Simulation summary

r2SCAN ΔSCF on r2SCAN+rVV10 geometries gives a Cl atom (bonded to 3 Ir of the surface; one of 2 alike) of the adsorbed product of the step MoO2Cl* → MoO2* + Cl* (earlier: MoO2Cl2 dissociates at its bond to Cl) on bare Ir(111) surface (adsorption density 0.98 nm⁻²) (remark: its lab check passed, but had no case like this; the product may have lower forms) a core-level Cl 2p3/2 binding energy (from the Fermi level, calibrated to one measured line) of 198.70 eV. HSE06 ΔSCF on r2SCAN+rVV10 geometries gives a Cl atom (bonded to Nb; Cl-Nb 2.26 Å) of intact adsorbed NbCl5 on amorphous SiO2 surface with OH at an areal density of 4.1 nm⁻² (adsorption density 0.69 nm⁻²) (remark: its lab check passed, but had no case like this; one small patch, and a learned potential made the glass; the surface is metastable, as it has a lower form) a core-level Cl 2p3/2 binding energy (from the vacuum level of the adsorbate-free surface, calibrated to one measured line) of 205.12 eV. HSE06 ΔSCF on r2SCAN+rVV10 geometries gives a Cl atom (in Cl2Si; bonded to Si; one of 2 alike) of reacted SiCl4 (split into Cl2Si (on O) and 2 × Cl (on Al)) on bare, unpassivated amorphous Al2O3 (adsorption density 0.90 nm⁻²) (remark: its lab check passed, but had no case like this; one small patch, and a learned potential made the glass; other products may be lower) a core-level Cl 2p3/2 binding energy (from the vacuum level of the adsorbate-free surface, calibrated to one measured line) of 206.53 eV. r2SCAN ΔSCF on r2SCAN+rVV10 geometries predicts that a Cl atom (in Cl4Mo; bonded to Mo, and to Ru of the surface; one of 2 alike) of the adsorbed product of the step MoCl5 → MoCl4* + Cl* on bare Ru(0001) (coverage 0.99 per nm²) (remark: its lab check passed, but had no case like this; the product may have lower forms) has a core-level Cl 2p3/2 binding energy (from the Fermi level, calibrated to one measured line) of 198.54 eV. PBEsol ΔSCF on r2SCAN+rVV10 geometries gives a Cl atom (bonded to Si; Cl-Si 2.19 Å) of intact adsorbed Si2Cl6 on bare, unpassivated amorphous InGaZnO4 (adsorption density 0.86 nm⁻²) (remark: its lab check passed, but had no case like this; one small patch, and a learned potential made the glass; at best metastable, as a reacted form is lower) a core-level Cl 2p3/2 binding energy (from the vacuum level of the adsorbate-free surface, calibrated to one measured line) of 204.46 eV. PBEsol ΔSCF on r2SCAN+rVV10 geometries predicts that a Cl atom (bonded to Si of the surface; one of 2 alike) of reacted HfCl4 (split into Cl2Hf (on Si) and 2 × Cl (on Si)) on adsorbate-free Si(100) with buckled Si-Si dimers in a p(2×2) arrangement (adsorption density 0.85 nm⁻²) (remark: its lab check passed, but had no case like this; other products may be lower) has a core-level Cl 2p3/2 binding energy (from the vacuum level of the adsorbate-free surface, calibrated to one measured line) of 203.86 eV. RPBE ΔSCF on r2SCAN+rVV10 geometries gives a Cl atom (bonded to Ti, and to Ru of the surface; one of 4 alike) of intact adsorbed TiCl4 on bare RuAl (110) substrate (adsorption density 1.00 nm⁻²) (remark: its lab check passed, but had no case like this; partly dissociated, with a bond stretched by over 18%; at best metastable, as a reacted form is lower) a core-level Cl 2p3/2 binding energy (from the Fermi level, calibrated to one measured line) of 198.53 eV.